r2SCAN+rVV10 predicts that NaSrAcCl6 (P42nm) has an E_hull of 110 meV atom⁻¹, an atomisation energy per atom of 4.30 eV per atom, a calculated density of 3.17 g cm⁻³ and a ΔEf with SOC of -2.659 eV per atom.
r2SCAN+U predicts that MnAlF5 (manganese aluminum fluoride) (C2/c) has an E_hull of 13 meV atom⁻¹ and a calculated density of 3.50 g cm⁻³. Experimentally, MnAlF5 (Ama2) has a density of 3.52 g/cm³ (pycnometry).